Relaxed structures from a DFT study of P substituting for Si at the coincidence interface of Si-terminated NiSi2(111) with N-terminated TiN(111)

They can include metastable forms and reference structures, such as a clean host or a free molecule. Learned potentials proposed many of the starting structures, and made any amorphous part.

A periodic cell (N48Ni36PSi71Ti36), relaxed in r2SCAN with the first 45 atoms held:
192
Lattice="9.52 3.2978 0 -7.616 6.5957 0 -0.0159 -0.3525 24.9285" pbc="T T T"
Ti 0.306 1.656 19.233
Ti 2.287 3.661 19.218
Ti -0.454 4.377 19.205
Ti -3.348 4.911 19.335
Ti -6.318 5.461 19.349
Ti 3.211 0.944 19.36
Ti -2.504 2.222 19.355
Ti 8.033 2.756 19.421
Ti 5.094 3.204 19.421
Ti 4.212 5.913 19.357
Ti 1.45 6.527 19.365
Ti -1.447 7.036 19.392
N 1.895 2.041 20.399
N -0.888 2.814 20.391
N 1.159 4.834 20.39
N 4.813 1.485 20.456
N 6.697 3.858 20.46
N -1.688 5.34 20.525
N 0.177 7.631 20.457
N 0.099 0.089 20.561
N -3.789 3.319 20.61
N 3.753 4.257 20.557
N -4.71 5.871 20.609
N 3.059 7.093 20.62
Si -4.98 4.329 21.495
Si 1.004 1.163 21.707
Si -1.187 4.036 21.697
Si 2.369 4.491 21.696
Si 6.536 4.207 22.139
Si 0.58 7.601 22.135
Si -3.011 7.752 22.138
Ni -3.132 3.182 22.677
Ni -4.908 6.486 22.681
Ni 2.627 6.594 22.68
Ni 0.74 3.223 22.897
Ni 8.427 3.162 22.915
Ni 4.562 3.312 22.918
Ni -1.251 6.493 22.939
Si -1.142 2.089 23.432
Si 2.664 2.154 23.442
Si 0.696 5.419 23.445
Si 6.453 2.124 23.494
Si -3.08 5.336 23.52
Si 4.481 5.473 23.521
Si 2.723 8.744 23.526
Si -3.089 3.568 0.059
Si -4.929 6.851 0.061
Si 2.663 6.918 0.061
Si 0.757 3.577 0.182
Si 4.532 3.63 0.199
Si 8.42 3.586 0.195
Si -1.178 6.831 0.212
Ni 2.67 2.434 0.916
Ni -1.188 2.496 0.908
Ni 6.462 2.484 0.908
Ni 0.784 5.805 0.909
Ni -3.081 5.737 0.967
Ni 4.54 5.826 0.96
Ni 2.696 9.082 0.962
Si 0.741 1.394 1.675
Si -4.968 4.688 1.75
Si -1.14 4.684 1.67
Si 2.656 4.665 1.657
Si 6.447 4.691 1.677
Si -3.054 7.954 1.695
Si 0.765 7.989 1.679
Si -1.167 2.49 3.242
Si 0.757 5.783 3.237
Si 2.658 2.468 3.25
Si 6.457 2.484 3.256
Si -3.084 5.771 3.278
Si 4.56 5.811 3.268
Si 2.653 9.087 3.271
Ni 0.728 1.401 4.003
Ni -1.147 4.691 3.992
Ni 2.665 4.669 3.97
Ni 6.462 4.689 4.004
Ni -3.058 7.966 4.036
Ni 0.741 7.973 4.006
Ni -4.985 4.703 4.085
Si -3.051 3.587 4.779
Si 0.746 3.587 4.778
Si 4.58 3.593 4.787
Si 8.358 3.59 4.791
Si -5.008 6.918 4.842
Si -1.155 6.858 4.818
Si 2.637 6.863 4.796
Si 2.674 4.682 6.317
Si -1.161 4.628 6.401
Si -5.025 4.735 6.397
Si 6.527 4.734 6.42
Si 0.722 7.944 6.353
Si -3.079 7.994 6.378
Si 0.632 1.451 6.457
Ni -3.129 3.648 7.025
Ni 0.795 3.647 7.029
Ni 8.332 3.498 7.052
Ni 4.586 3.596 7.064
Ni 2.626 6.846 7.094
Ni -1.179 6.859 7.122
Ni -5.031 6.953 7.151
Si -3.113 5.838 7.849
Si 6.434 2.478 7.9
Si 2.666 2.586 7.938
Si 0.707 5.774 7.939
Si 4.546 5.771 7.86
Si 2.605 9.041 7.889
Ni -1.138 2.463 8.329
Si -3.023 3.659 9.276
Si 8.329 3.532 9.396
Si 0.684 3.623 9.353
Si 4.604 3.638 9.512
Si 2.522 6.742 9.503
Si -1.24 6.915 9.539
Si -5.121 7.118 9.544
Ni 4.619 5.826 10.126
Ni -3.191 5.938 10.096
Ni 0.459 1.539 10.207
Ni 6.465 2.47 10.152
Ni 2.678 2.752 10.223
Ni 0.544 5.725 10.214
Ni 2.571 8.928 10.165
P -4.922 4.699 10.557
Si -1.423 2.637 10.738
Si 4.56 1.549 11.207
Si 0.526 7.821 11.241
Si -1.44 5 11.329
Si 6.5 4.295 11.431
Si 2.311 3.772 12.214
Si 0.419 1.584 12.332
Si -6.195 5.447 12.319
Si 4.304 6.016 12.285
N 4.767 1.566 12.995
N -1.768 5.332 13.038
N 0.207 7.671 13.013
N 6.696 3.842 13.132
N 3.775 4.444 13.077
N 3.083 7.133 13.093
N 0.248 -0.011 13.151
N 1.905 2.218 13.153
N -0.761 2.548 13.244
N 1.163 4.786 13.156
N -3.841 3.167 13.263
N -4.802 5.969 13.262
Ti -0.179 5.965 14.127
Ti -3.089 6.493 14.124
Ti 6.427 2.077 14.17
Ti -2.156 3.709 14.213
Ti 3.631 2.632 14.347
Ti -1.267 0.98 14.371
Ti 0.686 3.278 14.449
Ti 5.473 4.809 14.412
Ti 1.621 8.183 14.377
Ti 1.729 0.524 14.532
Ti -4.938 4.348 14.504
Ti 2.596 5.473 14.456
N -0.57 4.355 15.531
N -1.486 7.058 15.453
N 3.331 1.012 15.583
N 0.38 1.576 15.632
N -2.474 2.11 15.583
N 7.989 2.661 15.573
N 5.167 3.176 15.577
N 2.33 3.776 15.603
N -3.353 4.873 15.556
N 1.329 6.557 15.572
N -6.273 5.441 15.652
N 4.201 5.967 15.653
Ti -1.819 5.431 16.74
Ti 4.849 1.557 16.819
Ti 2.012 2.131 16.84
Ti -0.881 2.663 16.815
Ti 1.035 4.914 16.804
Ti -4.627 5.97 16.849
Ti 0.107 7.634 16.818
Ti 0.086 -0.078 16.867
Ti -3.737 3.207 16.85
Ti 6.723 3.752 16.851
Ti 3.899 4.335 16.86
Ti 2.946 7.106 16.879
N 0.713 3.238 17.989
N -2.139 3.81 18.035
N 1.663 0.469 18.061
N -1.246 1.038 18.077
N 6.434 2.119 18.135
N 3.612 2.621 18.078
N -4.983 4.331 18.105
N 5.471 4.852 18.112
N 2.642 5.425 18.061
N -0.205 6.02 18.054
N -3.048 6.521 18.09
N 1.654 8.193 18.112

A periodic cell (N48Ni36PSi71Ti36), relaxed in r2SCAN with the first 45 atoms held:
192
Lattice="9.52 3.2978 0 -7.616 6.5957 0 -0.0159 -0.3525 24.9285" pbc="T T T"
Ti 0.306 1.656 19.233
Ti 2.287 3.661 19.218
Ti -0.454 4.377 19.205
Ti -3.348 4.911 19.335
Ti -6.318 5.461 19.349
Ti 3.211 0.944 19.36
Ti -2.504 2.222 19.355
Ti 8.033 2.756 19.421
Ti 5.094 3.204 19.421
Ti 4.212 5.913 19.357
Ti 1.45 6.527 19.365
Ti -1.447 7.036 19.392
N 1.895 2.041 20.399
N -0.888 2.814 20.391
N 1.159 4.834 20.39
N 4.813 1.485 20.456
N 6.697 3.858 20.46
N -1.688 5.34 20.525
N 0.177 7.631 20.457
N 0.099 0.089 20.561
N -3.789 3.319 20.61
N 3.753 4.257 20.557
N -4.71 5.871 20.609
N 3.059 7.093 20.62
Si -4.98 4.329 21.495
Si 1.004 1.163 21.707
Si -1.187 4.036 21.697
Si 2.369 4.491 21.696
Si 6.536 4.207 22.139
Si 0.58 7.601 22.135
Si -3.011 7.752 22.138
Ni -3.132 3.182 22.677
Ni -4.908 6.486 22.681
Ni 2.627 6.594 22.68
Ni 0.74 3.223 22.897
Ni 8.427 3.162 22.915
Ni 4.562 3.312 22.918
Ni -1.251 6.493 22.939
Si -1.142 2.089 23.432
Si 2.664 2.154 23.442
Si 0.696 5.419 23.445
Si 6.453 2.124 23.494
Si -3.08 5.336 23.52
Si 4.481 5.473 23.521
Si 2.723 8.744 23.526
Si -3.081 3.573 0.057
Si -4.92 6.855 0.06
Si 2.672 6.925 0.061
Si 0.768 3.584 0.181
Si 4.543 3.636 0.198
Si 8.43 3.592 0.194
Si -1.167 6.837 0.211
Ni 2.682 2.441 0.911
Ni -1.179 2.503 0.901
Ni 6.473 2.49 0.904
Ni 0.797 5.813 0.906
Ni -3.068 5.743 0.966
Ni 4.55 5.832 0.962
Ni 2.708 9.091 0.96
Si 0.753 1.404 1.669
Si -4.955 4.697 1.747
Si -1.125 4.69 1.666
Si 2.667 4.671 1.658
Si 6.46 4.699 1.672
Si -3.042 7.961 1.69
Si 0.779 7.997 1.674
Si -1.15 2.504 3.233
Si 2.678 2.48 3.244
Si 6.477 2.497 3.25
Si 0.779 5.798 3.233
Si -3.061 5.781 3.275
Si 4.578 5.824 3.268
Si 2.676 9.102 3.266
Ni 0.747 1.419 3.991
Ni -1.119 4.702 3.986
Ni 2.681 4.678 3.973
Ni 6.483 4.701 3.998
Ni -3.039 7.979 4.03
Ni 0.765 7.992 3.999
Ni -4.962 4.718 4.084
Si -3.026 3.6 4.776
Si 0.768 3.599 4.789
Si 4.603 3.606 4.78
Si 8.381 3.607 4.788
Si -4.99 6.934 4.836
Si -1.129 6.874 4.799
Si 2.661 6.879 4.79
Si 2.714 4.702 6.315
Si 0.764 7.975 6.341
Si 0.673 1.466 6.422
Si -1.128 4.654 6.384
Si -4.986 4.755 6.397
Si 6.557 4.753 6.414
Si -3.045 8.011 6.366
Ni -3.081 3.666 7.022
Ni 8.373 3.532 7.055
Ni 4.624 3.616 7.059
Ni 0.834 3.668 7.051
Ni -1.136 6.885 7.096
Ni 2.668 6.87 7.083
Ni -5 6.98 7.143
Si -3.075 5.86 7.833
Si 6.471 2.494 7.89
Si 2.724 2.594 7.916
Si 0.755 5.823 7.904
Si 4.587 5.794 7.865
Si 2.644 9.062 7.903
Ni -1.103 2.509 8.358
P 0.713 3.597 9.305
Si -3.018 3.685 9.282
Si 8.316 3.568 9.393
Si 4.614 3.626 9.506
Si 2.541 6.745 9.512
Si -1.205 6.905 9.503
Si -5.138 7.121 9.553
Ni 6.473 2.454 10.141
Ni 4.635 5.807 10.136
Ni -3.175 5.976 10.07
Ni 0.442 1.582 10.204
Ni 2.656 2.787 10.203
Ni 0.547 5.654 10.186
Ni 2.523 8.938 10.181
Si -4.931 4.716 10.495
Si -1.452 2.649 10.786
Si 4.555 1.537 11.199
Si 0.521 7.779 11.233
Si -1.483 5.022 11.341
Si 6.487 4.282 11.424
Si 2.316 3.77 12.227
Si 0.413 1.588 12.331
Si -6.221 5.45 12.339
Si 4.298 6.026 12.287
N 4.757 1.564 12.988
N 0.201 7.653 13.006
N 0.237 -0.01 13.147
N 6.688 3.835 13.128
N 3.775 4.448 13.078
N -1.778 5.337 13.051
N 3.073 7.131 13.107
N 1.9 2.213 13.156
N -0.771 2.546 13.243
N 1.159 4.781 13.158
N -3.846 3.171 13.268
N -4.804 5.956 13.262
Ti -0.186 5.962 14.133
Ti -3.096 6.494 14.137
Ti 6.42 2.073 14.165
Ti -2.164 3.71 14.22
Ti 3.629 2.628 14.348
Ti -1.278 0.977 14.37
Ti 5.469 4.807 14.408
Ti 1.609 8.176 14.38
Ti 1.727 0.522 14.529
Ti 0.68 3.275 14.45
Ti -4.945 4.347 14.512
Ti 2.591 5.47 14.459
N -0.575 4.352 15.535
N -1.489 7.058 15.456
N 3.326 1.011 15.586
N 0.377 1.573 15.631
N -2.478 2.108 15.584
N 7.983 2.659 15.573
N 5.164 3.176 15.577
N 2.326 3.773 15.604
N -3.358 4.872 15.562
N 1.325 6.554 15.576
N -6.279 5.44 15.653
N 4.197 5.964 15.657
Ti -1.821 5.429 16.743
Ti 4.845 1.555 16.819
Ti 2.01 2.13 16.84
Ti -0.884 2.661 16.816
Ti 1.032 4.913 16.805
Ti 0.103 7.634 16.82
Ti 0.083 -0.079 16.866
Ti -3.739 3.204 16.851
Ti 6.72 3.75 16.851
Ti 3.895 4.333 16.861
Ti -4.631 5.97 16.851
Ti 2.943 7.105 16.881
N 0.712 3.237 17.99
N -2.141 3.809 18.036
N 1.66 0.468 18.061
N -1.248 1.037 18.078
N 6.432 2.118 18.136
N 3.61 2.62 18.078
N -4.985 4.331 18.105
N 5.469 4.851 18.113
N 2.64 5.424 18.062
N -0.207 6.02 18.055
N -3.05 6.521 18.09
N 1.652 8.193 18.112

A periodic cell (N48Ni36PSi71Ti36), relaxed in r2SCAN with the first 45 atoms held:
192
Lattice="9.52 3.2978 0 -7.616 6.5957 0 -0.0159 -0.3525 24.9285" pbc="T T T"
Ti 0.306 1.656 19.233
Ti 2.287 3.661 19.218
Ti -0.454 4.377 19.205
Ti -3.348 4.911 19.335
Ti -6.318 5.461 19.349
Ti 3.211 0.944 19.36
Ti -2.504 2.222 19.355
Ti 8.033 2.756 19.421
Ti 5.094 3.204 19.421
Ti 4.212 5.913 19.357
Ti 1.45 6.527 19.365
Ti -1.447 7.036 19.392
N 1.895 2.041 20.399
N -0.888 2.814 20.391
N 1.159 4.834 20.39
N 4.813 1.485 20.456
N 6.697 3.858 20.46
N -1.688 5.34 20.525
N 0.177 7.631 20.457
N 0.099 0.089 20.561
N -3.789 3.319 20.61
N 3.753 4.257 20.557
N -4.71 5.871 20.609
N 3.059 7.093 20.62
Si -4.98 4.329 21.495
Si 1.004 1.163 21.707
Si -1.187 4.036 21.697
Si 2.369 4.491 21.696
Si 6.536 4.207 22.139
Si 0.58 7.601 22.135
Si -3.011 7.752 22.138
Ni -3.132 3.182 22.677
Ni -4.908 6.486 22.681
Ni 2.627 6.594 22.68
Ni 0.74 3.223 22.897
Ni 8.427 3.162 22.915
Ni 4.562 3.312 22.918
Ni -1.251 6.493 22.939
Si -1.142 2.089 23.432
Si 2.664 2.154 23.442
Si 0.696 5.419 23.445
Si 6.453 2.124 23.494
Si -3.08 5.336 23.52
Si 4.481 5.473 23.521
Si 2.723 8.744 23.526
Si -3.092 3.568 0.058
Si -4.931 6.851 0.06
Si 2.661 6.918 0.061
Si 0.753 3.577 0.181
Si 4.53 3.63 0.198
Si 8.417 3.585 0.194
Si -1.181 6.83 0.211
Ni 2.667 2.436 0.912
Ni -1.193 2.495 0.904
Ni 6.458 2.483 0.905
Ni 0.781 5.805 0.906
Ni -3.084 5.736 0.966
Ni 4.537 5.825 0.961
Ni 2.695 9.082 0.959
Si 0.738 1.395 1.669
Si -4.971 4.688 1.749
Si -1.143 4.683 1.667
Si 2.651 4.665 1.657
Si 6.444 4.69 1.675
Si -3.058 7.954 1.69
Si 0.764 7.989 1.673
Si -1.174 2.491 3.238
Si 2.652 2.47 3.245
Si 0.752 5.784 3.233
Si 6.452 2.483 3.251
Si -3.09 5.77 3.277
Si 4.554 5.811 3.268
Si 2.652 9.088 3.266
Ni 0.723 1.403 3.992
Ni -1.151 4.69 3.988
Ni 2.657 4.67 3.97
Ni 6.456 4.686 4.001
Ni -3.067 7.966 4.027
Ni 0.741 7.977 3.996
Ni -4.99 4.702 4.086
Si -3.055 3.585 4.779
Si 0.739 3.586 4.78
Si 4.572 3.591 4.782
Si 8.356 3.592 4.787
Si -5.017 6.918 4.839
Si -1.157 6.862 4.8
Si 2.633 6.864 4.798
Si 2.665 4.682 6.315
Si 0.727 7.948 6.338
Si 0.633 1.453 6.439
Si -1.166 4.631 6.395
Si -5.026 4.733 6.398
Si 6.52 4.731 6.415
Si -3.089 7.993 6.365
Ni -3.128 3.641 7.026
Ni 0.785 3.648 7.037
Ni 8.335 3.503 7.05
Ni 4.575 3.592 7.059
Ni 2.623 6.847 7.097
Ni -1.175 6.868 7.095
Ni -5.038 6.959 7.146
Si -3.11 5.843 7.832
Si 6.427 2.479 7.885
Si 2.658 2.578 7.942
Si 0.704 5.785 7.937
Si 4.54 5.766 7.87
Si 2.612 9.04 7.903
Ni -1.149 2.473 8.354
Si -3.07 3.675 9.274
Si 8.305 3.512 9.37
Si 0.709 3.646 9.35
Si 4.563 3.614 9.489
Si 2.516 6.749 9.519
Si -1.24 6.937 9.496
Si -5.16 7.095 9.554
Ni 6.446 2.484 10.14
Ni 4.609 5.793 10.14
Ni -3.173 5.934 10.073
Ni 0.371 1.581 10.221
Ni 2.652 2.72 10.236
Ni 0.52 5.727 10.216
Ni 2.515 8.949 10.19
Si -4.952 4.707 10.507
P -1.515 2.632 10.645
Si 4.55 1.528 11.205
Si 0.502 7.819 11.242
Si -1.443 5.003 11.316
Si 6.447 4.316 11.403
Si 2.31 3.774 12.217
Si 0.417 1.598 12.345
Si -6.221 5.452 12.346
Si 4.298 6.031 12.289
N 4.765 1.562 12.992
N -1.764 5.315 13.024
N 0.2 7.674 13.014
N 6.699 3.864 13.102
N 3.773 4.451 13.073
N 3.073 7.134 13.116
N 0.243 -0.005 13.156
N 1.909 2.216 13.162
N 1.165 4.786 13.161
N -0.748 2.551 13.264
N -3.842 3.178 13.264
N -4.8 5.959 13.263
Ti -0.18 5.965 14.128
Ti -3.084 6.492 14.126
Ti 6.423 2.083 14.161
Ti -2.151 3.707 14.209
Ti 3.632 2.632 14.346
Ti -1.275 0.982 14.365
Ti 5.472 4.812 14.406
Ti 1.614 8.18 14.386
Ti 1.735 0.524 14.534
Ti 0.693 3.279 14.46
Ti -4.939 4.35 14.513
Ti 2.595 5.474 14.459
N -1.486 7.06 15.449
N -0.57 4.355 15.534
N 3.333 1.013 15.585
N 0.384 1.574 15.637
N -2.475 2.11 15.582
N 7.987 2.664 15.573
N 5.169 3.179 15.573
N 2.334 3.776 15.608
N -3.352 4.873 15.558
N 1.327 6.556 15.576
N -6.274 5.442 15.655
N 4.202 5.967 15.656
Ti -1.818 5.432 16.741
Ti 4.851 1.558 16.815
Ti 2.015 2.131 16.844
Ti -0.881 2.663 16.816
Ti -3.734 3.206 16.85
Ti 6.725 3.752 16.849
Ti 1.036 4.915 16.806
Ti 0.104 7.635 16.818
Ti 0.087 -0.077 16.869
Ti 3.9 4.334 16.859
Ti -4.628 5.971 16.852
Ti 2.947 7.106 16.88
N 0.713 3.238 17.99
N -2.138 3.811 18.035
N 1.663 0.469 18.062
N -1.247 1.038 18.077
N 6.434 2.12 18.135
N 3.614 2.621 18.079
N -4.982 4.331 18.105
N 5.472 4.853 18.112
N 2.643 5.424 18.062
N -0.206 6.021 18.055
N -3.046 6.522 18.09
N 1.653 8.193 18.111

A periodic cell (N48Ni36PSi71Ti36), relaxed in r2SCAN with the first 45 atoms held:
192
Lattice="9.52 3.2978 0 -7.616 6.5957 0 -0.0159 -0.3525 24.9285" pbc="T T T"
Ti 0.306 1.656 19.233
Ti 2.287 3.661 19.218
Ti -0.454 4.377 19.205
Ti -3.348 4.911 19.335
Ti -6.318 5.461 19.349
Ti 3.211 0.944 19.36
Ti -2.504 2.222 19.355
Ti 8.033 2.756 19.421
Ti 5.094 3.204 19.421
Ti 4.212 5.913 19.357
Ti 1.45 6.527 19.365
Ti -1.447 7.036 19.392
N 1.895 2.041 20.399
N -0.888 2.814 20.391
N 1.159 4.834 20.39
N 4.813 1.485 20.456
N 6.697 3.858 20.46
N -1.688 5.34 20.525
N 0.177 7.631 20.457
N 0.099 0.089 20.561
N -3.789 3.319 20.61
N 3.753 4.257 20.557
N -4.71 5.871 20.609
N 3.059 7.093 20.62
Si -4.98 4.329 21.495
Si 1.004 1.163 21.707
Si -1.187 4.036 21.697
Si 2.369 4.491 21.696
Si 6.536 4.207 22.139
Si 0.58 7.601 22.135
Si -3.011 7.752 22.138
Ni -3.132 3.182 22.677
Ni -4.908 6.486 22.681
Ni 2.627 6.594 22.68
Ni 0.74 3.223 22.897
Ni 8.427 3.162 22.915
Ni 4.562 3.312 22.918
Ni -1.251 6.493 22.939
Si -1.142 2.089 23.432
Si 2.664 2.154 23.442
Si 0.696 5.419 23.445
Si 6.453 2.124 23.494
Si -3.08 5.336 23.52
Si 4.481 5.473 23.521
Si 2.723 8.744 23.526
Si -3.086 3.566 0.057
Si -4.925 6.846 0.061
Si 2.667 6.914 0.062
Si 0.761 3.572 0.18
Si 4.537 3.626 0.198
Si 8.425 3.581 0.195
Si -1.174 6.826 0.211
Ni 2.675 2.43 0.913
Ni -1.186 2.491 0.903
Ni 6.465 2.479 0.905
Ni 0.789 5.799 0.908
Ni -3.076 5.732 0.968
Ni 4.546 5.821 0.961
Ni 2.703 9.077 0.961
Si 0.745 1.39 1.668
Si -1.135 4.678 1.669
Si 2.661 4.66 1.657
Si 6.453 4.686 1.677
Si -3.049 7.949 1.693
Si 0.771 7.984 1.674
Si -4.961 4.682 1.751
Si -1.161 2.485 3.236
Si 2.667 2.461 3.247
Si 0.767 5.774 3.235
Si 6.465 2.476 3.252
Si -3.074 5.761 3.279
Si 4.571 5.804 3.268
Si 2.666 9.078 3.267
Ni 0.734 1.394 3.99
Ni -1.137 4.681 3.991
Ni 2.676 4.661 3.969
Ni 6.474 4.681 4.005
Ni -3.05 7.959 4.033
Ni 0.753 7.967 3.995
Ni -4.973 4.694 4.09
Si -3.04 3.578 4.792
Si 0.758 3.579 4.776
Si 4.589 3.585 4.785
Si 8.37 3.58 4.786
Si -1.144 6.849 4.807
Si -5.003 6.911 4.837
Si 2.648 6.854 4.796
Si 2.689 4.67 6.319
Si 0.74 7.921 6.335
Si 0.654 1.443 6.426
Si -1.147 4.608 6.406
Si -4.997 4.711 6.404
Si 6.537 4.726 6.412
Si -3.073 7.974 6.374
Ni 8.354 3.475 7.046
Ni -3.106 3.624 7.048
Ni 0.812 3.632 7.029
Ni 4.597 3.583 7.06
Ni -1.16 6.841 7.105
Ni 2.637 6.83 7.093
Ni -5.024 6.944 7.139
Si -3.101 5.815 7.85
Si 6.433 2.452 7.861
Si 2.677 2.575 7.939
Si 0.727 5.757 7.946
Si 4.563 5.766 7.878
Si 2.634 9.012 7.881
Ni -1.14 2.442 8.305
P 8.362 3.607 9.302
Si -2.923 3.644 9.357
Si 0.655 3.617 9.356
Si 4.616 3.63 9.503
Si 2.551 6.743 9.511
Si -1.196 6.956 9.504
Si -5.15 7.117 9.54
Ni 6.559 2.533 10.119
Ni 4.662 5.813 10.139
Ni -3.156 5.999 10.081
Ni 0.374 1.575 10.219
Ni 2.683 2.741 10.221
Ni 0.553 5.728 10.221
Ni 2.496 8.954 10.159
Si -4.924 4.723 10.476
Si 4.607 1.563 11.196
Si -1.333 2.702 11.258
Si -1.459 5.086 11.342
Si 0.528 7.795 11.276
Si 6.5 4.324 11.446
Si 2.318 3.784 12.205
Si 0.528 1.515 12.322
Si -6.199 5.426 12.327
Si 4.307 6.026 12.284
N 4.784 1.576 12.987
N 0.203 7.664 13.037
N -0.776 2.545 13.093
N 6.689 3.839 13.143
N 3.776 4.451 13.073
N -1.774 5.362 13.063
N 3.079 7.125 13.107
N 0.261 -0.031 13.155
N 1.929 2.213 13.155
N 1.16 4.782 13.152
N -3.838 3.175 13.267
N -4.794 5.957 13.265
Ti -0.187 5.966 14.146
Ti -3.09 6.506 14.134
Ti 6.433 2.087 14.184
Ti 3.64 2.633 14.343
Ti -2.182 3.748 14.263
Ti -1.266 0.98 14.361
Ti 0.679 3.278 14.424
Ti 5.475 4.817 14.411
Ti 1.623 8.175 14.388
Ti 1.738 0.512 14.548
Ti -4.938 4.347 14.512
Ti 2.591 5.467 14.457
N -0.569 4.353 15.53
N -1.485 7.062 15.467
N 3.333 1.018 15.588
N 0.371 1.582 15.605
N -2.471 2.111 15.58
N 7.988 2.667 15.57
N 5.166 3.182 15.58
N 2.32 3.773 15.591
N -3.356 4.88 15.571
N 1.329 6.556 15.579
N -6.272 5.44 15.659
N 4.199 5.964 15.656
Ti -1.812 5.43 16.747
Ti 4.846 1.557 16.825
Ti 2.004 2.132 16.831
Ti -0.879 2.664 16.809
Ti 6.72 3.757 16.849
Ti 1.03 4.912 16.8
Ti 0.109 7.641 16.822
Ti 0.08 -0.069 16.859
Ti -3.738 3.202 16.853
Ti 3.894 4.332 16.859
Ti -4.621 5.967 16.851
Ti 2.945 7.108 16.883
N 0.711 3.237 17.988
N -2.138 3.808 18.035
N 1.663 0.468 18.059
N -1.247 1.041 18.076
N 6.434 2.122 18.135
N 3.608 2.62 18.076
N -4.982 4.331 18.107
N 5.467 4.851 18.114
N 2.639 5.425 18.059
N -0.204 6.024 18.056
N -3.046 6.522 18.093
N 1.654 8.198 18.113
